Computed values

r²SCAN gives AlTh2GeTe2 (space group Immm) a total magnetic moment per atom of 0.00 μB per atom.
r²SCAN gives Be4P6N12S (space group #8) a total magnetic moment per atom of 0.00 μB per atom.
r²SCAN predicts that BaTaSbO5 (space group #62) has a total magnetic moment per atom of 0.00 μB per atom.
r²SCAN predicts that Sr(NH2)2 (space group I41/amd) has a total magnetic moment per atom of 0.00 μB per atom.
r2SCAN+rVV10 gives LiAsTeO6 (space group P312) a total magnetic moment per atom of 0.00 μB per atom.
r2SCAN+U predicts that Ba2FeO4 (space group #139) (remark: the magnetic order is undecided) has a total magnetic moment per atom of 0.57 μB per atom.
r²SCAN predicts that KNb2O4 (space group #25) has a total magnetic moment per atom of 0.04 μB per atom.
r2SCAN+rVV10 gives KLiO2 (space group Cmme) a total magnetic moment per atom of 0.00 μB per atom.
r²SCAN gives BaPd2Si (space group #63) a total magnetic moment per atom of 0.00 μB per atom.
r²SCAN predicts that OsBe2H6 (space group #225) has a total magnetic moment per atom of 0.00 μB per atom.
r²SCAN predicts that Zr4Cu7Al4 (space group #6) has a total magnetic moment per atom of 0.00 μB per atom.
r²SCAN predicts that Rh3PbC (space group Pm-3m) has a total magnetic moment per atom of 0.00 μB per atom.
r2SCAN+rVV10 predicts that LiMgPtSb (space group #216) has a total magnetic moment per atom of 0.00 μB per atom.
r²SCAN gives ScNiAl2 (space group Cmcm) a total magnetic moment per atom of 0.00 μB per atom.
BEEF-vdW gives CsRbF2 (space group #123) a total magnetic moment per atom of 0.00 μB per atom.
r²SCAN gives K2SiSe3 (space group C2/m) a total magnetic moment per atom of 0.00 μB per atom.
r²SCAN predicts that Ni2GeTe (space group #156) has a total magnetic moment per atom of 0.00 μB per atom.
r²SCAN predicts that CuPS3 (space group #136) has a total magnetic moment per atom of 0.00 μB per atom.
vdW-DF3-opt2 predicts that La2PI2 (space group #164) has a total magnetic moment per atom of 0.00 μB per atom.
HSE06+D3 predicts that Pb2BeO3 (space group P321) has a total magnetic moment per atom of 0.00 μB per atom.
r²SCAN predicts that CdO (space group Fm-3m) has a total magnetic moment per atom of 0.00 μB per atom.
r²SCAN predicts that ScNi3 (space group #166) has a total magnetic moment per atom of 0.17 μB per atom.
r²SCAN gives SmRh2B2C (space group #139) (remark: 4f moments left out) a total magnetic moment per atom of 0.00 μB per atom.
r2SCAN+rVV10 gives Mg2GeSe4 (space group Pnma) a total magnetic moment per atom of 0.00 μB per atom.
r²SCAN gives KLi3Nb4O8 (space group #164) a total magnetic moment per atom of 0.00 μB per atom.
GGA-PBE gives BaScCu4 (space group #191) a total magnetic moment per atom of 0.00 μB per atom.
r²SCAN gives HoNiC2 (space group Amm2) (remark: 4f moments left out) a total magnetic moment per atom of 0.00 μB per atom.
r²SCAN gives InSnO3F (space group #84) a total magnetic moment per atom of 0.00 μB per atom.
r2SCAN+rVV10 predicts that MgSnO3 (space group R3c) has a total magnetic moment per atom of 0.00 μB per atom.
r2SCAN+rVV10 predicts that ThSnSb3 (space group #129) has a total magnetic moment per atom of 0.00 μB per atom.
r2SCAN+rVV10 predicts that TlHfSeS (space group #156) has a total magnetic moment per atom of 0.00 μB per atom.
rev-vdW-DF2 gives Zn3WCl12 (space group #162) a total magnetic moment per atom of 0.00 μB per atom.